Computed values

Q: What does PBE give for WMoCu3Al3 (space group Pmm2) (-1.6% uniaxial strain along [100])?
A: The maximum first-shell Al–neighbour separation r<sub>max</sub> is 2.855 angstrom and the average Poisson strain is 0.695 %.

Task: estimate the r2SCAN result for GaAl<sub>2</sub>P<sub>2</sub>As (space group Cm).
Answer: directionally averaged hole effective mass (harmonic mean) 0.338 m_0